First-principles data

DFT-HSE06 gives Sc₃InAl₂N₆ in Amm2 (+2.4% uniaxial strain along [010], other dimensions held) an average nearest-neighbor distance of 2.083 Å, a shortest N nearest-neighbour distance of 2.000 Å and a longest N–neighbour distance in the first coordination sphere of 2.354 Å.
DFT-HSE06 predicts that CuHg₂GaSe₄ in Ama2 has a calculated bandgap energy of 0.37 eV.
DFT-PBEsol predicts that CdMn₃Se₂Te₂ in R3m (at 1.5 GPa) (remark: not the ground state) has a cell length a of 4.248 Å, a lattice constant c of 41.78 Å, a crystallographic density Dx of 5.268 g/cm^3, an average nearest-neighbor distance of 2.557 Å, a shortest Se nearest-neighbour distance of 2.472 Å and a longest Se–neighbour distance in the first coordination sphere of 2.613 Å.
GAM gives Pd₂NiSn in P4/mmm a lowest Γ-point phonon frequency excluding acoustic modes (imaginary reported as negative) of 132.5 cm^-1.
DFT-PBEsol predicts that Mn₃Ni in Pm3̄n has a crystallographic density Dx of 8.979 g/cm^3, an average nearest-neighbor distance of 2.242 Å, a cell length a of 4.356 Å and a mean distance d_avg of the 14 nearest atoms from the Mn site of 2.531 Å.
DFT-HSE06 predicts that GaAsS₄ in I4̄ has an elastic tensor component C33 of 40.33 GPa, an elastic tensor component C44 of 22.98 GPa, a polycrystalline Poisson's ratio ν (Hill average) of 0.216, a longitudinal wave velocity of the polycrystalline aggregate of 3.618 km/s, a transverse wave speed cT in a polycrystalline solid of 2.179 km/s and an elastic-constant Debye temperature TD of 246.0 K.
DFT-HSE06 gives W₂Co₃Cu in R3̄m a magnetization M of 1.15 μB per atom.
DFT-HSE06 predicts that MgCd2HgS4 in I-42m (-0.8% uniaxial strain along [100]) has an optical absorption threshold at 10 per micron of 3.688 eV, a reflectivity at 589 nm of 17.22 %, an index of refraction at 589 nm of 2.418, an extinction coefficient κ (λ = 589 nm) of 0.005, an index of refraction at 193 nm of 2.503 and an extinction coefficient κ (λ = 193 nm) of 1.121.
DFT-HSE06 predicts that V₂OH₂F₂ in C2/c (+1.2% shear strain between [010] and [001]) has a highest spin magnetic moment among all atomic sites of 1.569 Bohr magnetons, a strain energy per atom of 0.353 meV per atom and a shearing stress (τ) of 0.852 GPa.
SevenNet-0 (machine-learned potential) predicts that ordered Ga₀.₆Al₀.₄P₀.₈Sb₀.₂ in R3m (-1.5% biaxial strain in the (11-20) plane) has a strain energy per atom of 3.593 meV per atom and a mean in-plane stress (negative in compression) of -1.734 GPa.
DFT-r2SCAN predicts that CaIrAu in Imma has a crystallographic density Dx of 12.29 g/cm^3, an average nearest-neighbor distance of 2.843 Å, a cell length a of 5.325 Å, a unit-cell edge length b of 5.622 Å, a lattice constant c of 7.748 Å and a mean distance d_avg of the 6 nearest atoms from the Au site of 2.763 Å.
DFT-PBEsol predicts that Al2Ga2S5Se in C2 (+0.75% biaxial strain in the (001) plane) has a hole effective mass (harmonic mean over directions) of 0.623 m_0, a strain energy per atom of 1.135 meV per atom and a mean in-plane stress (negative in compression) of 1.443 GPa.
HISS predicts that TiNb₂AlC₂ in P6₃/mmc has a density of states N(E) averaged over approximately EF ± 0.4 eV of 0.228 states/eV per atom, a Hill-averaged shear modulus GH of 157.4 GPa, an E_VRH of 382.4 GPa, an elastic tensor component C11 of 436.2 GPa, an elastic tensor component C12 of 112.3 GPa and an elastic tensor component C13 of 133.7 GPa.
DFT-r2SCAN predicts that WRu₈ in I4/mmm (+4.5% shear strain between [001] and [110]) has a density of states N(E) averaged over approximately EF ± 0.2 eV of 1.058 states/eV per atom, a strain energy per atom of 20.51 meV per atom and a shearing stress (τ) of 10.59 GPa.
rev-vdW-DF2 gives SnPS₃ in R3̄ (remark: doubtful) an electron effective mass of 0.37 m_0.
DFT-HSE06 gives K₃AlF₆ in I4/m (on the lattice of Rb3AlF6) a calculated bandgap energy of 8.00 eV.